crystal, symmetry, case, theory, remark, result
ScF3(100) at its sixfold site, -, "reaction Sc* + 3 F* + 3 HCl(g) → Sc vacancy + ScCl3(g) + 3 HF(g) at a top Sc atom (originally bonded to 6 F), 1.62 nm² cell", rev-vdW-DF2//r2SCAN+rVV10, r2SCAN+rVV10 missed its lab check on which materials etch; includes a rearrangement of the surface; the vacancy's form may be peculiar to r2SCAN+rVV10, overall energy of reaction per atom etched 4.87 eV
one Re atom on free-standing monolayer h-BN with a single B vacancy whose 3 rim atoms are replaced by O, -, -, HSE06+rVV10 on r2SCAN+rVV10 geometries, not checked against measurements; the top is a crossing of two electronic states; a trap on the path costs more to leave; assumes that the spin changes freely, activation energy for penetration of the sheet from the site where it lands 2.11 eV
oxygen vacancy in low-density amorphous InGaZnO₄ (5.53 g/cm³), -, averaged over sites, r²SCAN, "a learned potential made the glass; probably too shallow; leaves out levels buried in the valence band, so may be too shallow; some of its traps are shallow in r2SCAN, and may ionise in a larger cell", "occupied defect Kohn–Sham eigenvalue relative to the CBM, charge 0 -0.76 eV"
LaIrSi₃, No. 107, DFT-r2SCAN optimised crystal structure, r2SCAN + spin-orbit coupling, -, v_F (Fermi-surface average) 6.31 ×10⁵ m/s
bare (0001) surface of α-Al₂O₃, -, "Br atom (in Br3Si; bonded to Si, and to Al of the surface; one of 3 alike) of reacted SiBr4 (split into Br3Si (on Al and O) and Br (on Al)), 0.73 nm⁻² coverage", HSE06 ΔSCF on r2SCAN+rVV10 geometries, "its lab check passed, but had no case like this; other products may be lower", "Br 3d5/2 core ionization energy (relative to the vacuum level of the surface with no adsorbate, calibrated using one experimental peak) 75.15 eV"
one added water molecule (whole or as two hydroxyls) in amorphous Ga2O3, -, "at a site beside a void where it rests at charge 0 as a whole molecule, with O bonded to Ga at 2.20 Å, Fermi level at the conduction band minimum, against water vapour", r²SCAN, "a learned potential made the glass; not checked against measurements, and a related check on crystals missed; without dispersion; one site in one model", "defect formation energy, q = 0 -0.36 eV"
Rh, No. 225, "close-packed B-type step (triangular microfacet) on the (111) surface, no reconstruction, monolayer-high, from the (553) vicinal surface with 10.0 Å wide terraces", LDA on rescaled PBEsol geometries, such dipoles came out smaller than the few measured ones, dipole moment per step-edge period μ_step (positive for a work function decrease) 0.194 D
polar orthorhombic (Pca21) Hf0.5Zr0.5O2 with S on 3.12% of the anion sites, -, "zero external stress, single Hf₁₆Zr₁₆O₆₂S₂ SQS cell, lowest-lying free (unconstrained) switching path found, 32-f.u. cell", LDA, not checked against measurements, ferroelectric switching barrier 36.8 meV per formula unit
diamond cubic Si, -, "H–O defect pair (Hᵢ–Oᵢ), charge -1, Cs symmetry, local vibrational mode: the 5th highest of 5, mostly of atoms other than the defect's H and O", r²SCAN, -, change in harmonic vibrational frequency upon ¹⁸O labeling of the ¹⁶O atom of the defect -1.2 cm⁻¹
the gas-phase addition WO2Cl2 + H2 → WH(O)(OH)Cl2, -, -, ωB97X-D3(BJ), -, "entropy of activation at 298 K and 1 bar (singlet pathway, from separated reactants) -112.0 J/(mol K); zero-point energy of the singlet transition state relative to the separated reactants 11.1 kJ/mol"
ZrSi, Cmcm, Zr on Si's site paired with one Si vacancy, RPBE + transition-state theory with r2SCAN vibrations, the same calculation in r2SCAN missed its lab check on diffusion in compounds; a lower path may exist, base-10 logarithm of the b-axis defect diffusivity in cm²/s at 300 °C -36.4
Cl_O in amorphous In-Ga-Zn-O (In:Ga:Zn = 1:3:2), -, "O site, d(Ga–O) = 1.84, 1.85 Å and d(Zn–O) = 1.99 Å in the defect-free cell", HSE06 (relaxed in HSE06), a learned potential made the glass; not checked against measurements; one site in one model, "V_O filling energy per ½Cl₂ (charge 0 vacant, +1 occupied, ε_F at the CBM, negative if energy is released) -1.19 eV; V_O filling energy per ½Cl₂ (charge +2 vacant, +1 occupied, ε_F at the CBM, negative if energy is released) -2.24 eV"
Al₂O₃ on gallium-terminated (001) GaAs, -, Al atom (bonded to 6 O at 1.78 to 2.25 Å; 4.3 Å into the amorphous Al2O3 from the interface) in a stack, HSE, one small model of the interface, IAO partial charge on Al in the ground state 1.30 e
HfSi, No. 62, "off-stoichiometric, +0.2 at.% Hf", PBEsol + transition-state theory with r2SCAN vibrations, the same calculation in r2SCAN missed its lab check on diffusion in compounds; a lower path may exist, "activation energy for net-transport (not tracer) diffusion of Si along the b axis at 300 °C 1.18 eV; lg D of Si parallel to b at 100 °C, mass-transport diffusivity rather than tracer diffusivity, D in cm² s⁻¹ -19.3; lg D of Si parallel to b at 300 °C, mass-transport diffusivity rather than tracer diffusivity, D in cm² s⁻¹ -13.8; lg D of Si parallel to b at 400 °C, mass-transport diffusivity rather than tracer diffusivity, D in cm² s⁻¹ -12.2"
aqueous [RuF₆(H₂O)] complex, -, "pentagonal bipyramidal, triplet", B3LYP-D4/C-PCM with no outer waters, -, minimum ruthenium-to-fluorine bond distance 1.855 Å; d_max(Ru–F) 1.887 Å; Ru–O(water) bond distance 2.112 Å
bare Ru(0001), -, "reaction Ru(dmbd)(CO)3 → Ru(dmbd)(CO)3* (between the inhibitors; Ru(dmbd)(CO)3 = tricarbonyl(2,3-dimethylbutadiene)ruthenium) at a full inhibitor layer of pyridine (bound by pyridine → pyridine*; 2.5 per nm²), 1.57 nm² cell, gas at 10 Pa", transition-state theory on r2SCAN+rVV10, "not checked against measurements; from a constrained structure, not a true saddle; the inhibitors move aside, over an unknown barrier; the top may be a constrained point on the way into the layer; with estimated vibrations", log10(A / s⁻¹) for the reaction from the adsorbed state at 250 °C 12.1; decadic logarithm of the rate coefficient in s⁻¹ for reaction out of the adsorbed state at 250 °C -6.8
one Hf atom on free-standing monolayer h-BN with a six-atom hole (one ring), -, "where it lands, in a periodic sheet of 66 atoms", r2SCAN+rVV10, -, ε_HOMO relative to E_vac on the atom's side -4.67 eV; lowest unoccupied molecular orbital (LUMO) energy with respect to the vacuum on the atom's side of the sheet -3.28 eV
the reaction CH3CH2OH* → CH3CH2O* + H* on Mo(110) precovered with 5.3 Br per nm², -, 1.12 nm² cell, harmonic transition-state theory on RPBE//rev-vdW-DF2, "the layer rearranges into a higher form than its reference, and a lower one may exist; any barrier to entering the layer is left out", "base-10 logarithm of the reaction probability per incident gas molecule at 300 °C, if not blocked by the layer -9.9"
the aqueous reaction CH3C(O)OOH + Si(SiH3)(OSiH3)3 → CH3COOH + Si(OSiH3)4, -, "undissociated molecules at 1 mol/L in pure water, no explicit solvent", PBE0-D3(BJ)/SMD//B3LYP-D4, checked against only a few measurements, ΔG_rxn at 25 °C -520.8 kJ/mol
gas-phase reaction RuO4 + HOSiH2OSiH2OH → RuO3(OSiH2OSiH2OH)(OH), -, second reactant: a molecular model of a pair of neighbouring silanols; surface modeled: silica, ωB97M-V//ωB97X-D3(BJ), -, Eckart tunneling correction factor for the highest transition state at 100 °C 2.1; Eckart tunneling correction factor for the highest transition state at 200 °C 1.6; Eckart tunneling correction factor for the highest transition state at 300 °C 1.4; Eckart tunneling correction factor for the highest transition state at 400 °C 1.3
amorphous phase of In-Ga-Zn-O with 5:1:6 cation stoichiometry, -, "In atom (bonded to 6 O at 2.12 to 2.32 Å), pristine, quenched model 3", r2SCAN with semicore states, "such values missed their lab check, which had only other elements; a learned potential made the glass", C_Q(¹¹⁵In) 203 MHz
fragmentation of an isolated IrCl₃(NH₂) molecule into IrCl₃⁻ and NH₂ upon electron attachment, -, -, ωB97M-V//ωB97X-D3(BJ), not checked against measurements; a ground state's spin is unsure, thermodynamic threshold energy at 0 K -1.02 eV
amorphous HfO2 with 6.7 F per nm², -, "reaction Hf* + 4 F* + 3 CH4(g) → Hf vacancy + HfF(CH3)3(g) + 3 HF(g) at a top Hf atom (originally bonded to 5 F and 1 O), 1.19 nm² cell", HSE06-D3(BJ)//r2SCAN+rVV10, "r2SCAN+rVV10 missed its lab check on which materials etch; one patch of a glass that a learned potential made; the surface is metastable, as it has a lower form", overall energy of reaction per atom etched 10.84 eV
a-SiO₂ with a surface OH coverage of 4.1 per nm², -, "reaction [CH3O3S]* + MoCl5 → Cl* + [CH3O3S]MoCl4 at a full inhibitor layer of methanesulfonic acid (bound by MeSO3H + OH* → CH3SO3* + H2O; 3.4 per nm²), less one molecule per cell,, slab cell with a surface area of 1.45 nm²", rev-vdW-DF2//r2SCAN+rVV10, not checked against measurements; one patch of a glass that a learned potential made; the slab has a lower form, "reaction energy to the adsorbed products, relative to the separated reactants -0.22 eV; overall reaction energy, separated reactants to separated products 0.30 eV"